Simulation summary

r²SCAN0 predicts that CaCF6 (Fm-3m, no. 225) (spin-unpolarized) has an E_form of -2.15 eV atom⁻¹.

DFT-r2SCAN gives the (101) surface of ErMnGe (Pnma) a vacuum work function of 3.23 eV.

DFT-r2SCAN predicts that K_i in CsC2N5 (C2/c, no. 15) has a binding energy of a single interstitial K atom of -0.10 eV, a single-K insertion potential of -0.10 V, an excess volume of the cell with one added K atom over the pristine cell of 38.0 Å^3 and a K-induced change in net cell magnetic moment (one atom added) of 1 μB.

DFT-HSE06 gives Bi5CuS8 (C2, no. 5) a calculated Eg of 0.75 eV.

DFT-r2SCAN predicts that Y3ZrO6 (P21/m, no. 11) has a shear modulus μ of 57 GPa and a Young's modulus of elasticity of 151 GPa.

DFT-r2SCAN predicts that Sr16Al24PO48Se3 (F-43m, no. 216) has a density of 3.16 g/cm^3, an energy relative to competing phases of 17 meV per atom, a cohesive energy of 6.05 eV atom⁻¹ and a N(EF) of 0.17 per eV per atom.

DFT-r2SCAN gives PtGa26As27 (F-43m, no. 216) an atomic volume of 22.7 A^3/atom.

DFT-r2SCAN gives MnZn5 (Cmmm, no. 65) an atomic volume of 14.0 A^3/atom.